{"formula": "Ca6ZrSe8", "sg": "Fm-3m", "xc": "DFT (LDA)", "mean atomic volume [Å^3/atom]": 25}
{"formula": "Cs2GeF2Cl4", "sg": "I4/mmm", "case": "under 4 GPa", "xc": "r2SCAN+D3(BJ)", "mean atomic volume [Å^3/atom]": 23}